When an O atom (bonded to 1 In, 1 Ga and 1 Zn; 3.26 Å from the defect) at interstitial H (charge -1; as H on metal; nearest metals Zn at 1.8 Å, Zn at 2.0 Å, Ga at 2.0 Å, Ga at 2.8 Å and Zn at 3.1 Å) in a-InGaZnO<sub>4</sub> (cooling rate 3 K/ps) is calculated with r2SCAN meta-GGA (remark: such values missed their lab check; a learned potential made the glass; usually not the lowest form at this charge), the ¹⁷O quadrupole coupling C_Q (eQV_zz/h) is 5.82 MHz and the quadrupolar asymmetry parameter η<sub>Q</sub> is 0.21.